Computed values

r2SCAN meta-GGA run on Zn substituting for Al at the Σ5 (310)[001] symmetric tilt grain boundary in CsCl-type NiAl, one solute atom per 0.78 nm² (remark: not checked against measurements) finished: min E_seg vs. substitutional solute in bulk NiAl (E_seg < 0: segregation favored) = -0.33 eV